Calculated properties

We ran optPBE-vdW on FeRh3Al2 (P4/mmm, #123) (+3% [100] uniaxial strain) and found that its net moment is 0.7 μB per atom.

When Ag2FePbS4 (Fmm2) is calculated with HSE, the net moment is 0.0 μB per atom.

When H4FeO2Br2 (C2/m, #12) is calculated with AM05+U+SOC, the net moment is 0.4 μB per atom.

We ran PBEsol+SOC on BiCrF6 (R-3, #148) and found that its net moment is 0.4 μB per atom.